Simulation summary

RbGeO6I (P312) | DFT (PBEsol) | static dielectric constant 7.4
LiLaS2 (I4_1/amd) | DFT (PBEsol) | calculated band gap 2.00 eV
H8PNF2 (F-43m) | hybrid DFT (HSE06) (remark: doubtful: it includes the strain energy of another functional's geometry) | energy of mixing from H4NF and H4PF in the P-43m structure 26.86 meV/atom
CrNbWN3 (P3m1) | RPA@r²SCAN (remark: not the ground state; doubtful) | formation energy -0.59 eV/atom